DFT results

PBEsol run on ScZrRuCu (Imm2, no. 44) finished: computed band gap = 0.0 eV
r2SCAN run on Hf3CO2 (Immm) finished: lattice constant a = 3.179 Å, lattice constant b = 4.502 Å, density = 13.25 g/cm³, mean distance to the nearest neighbour = 2.227 Å, shortest distance from O to its first shell of neighbours = 2.272 Å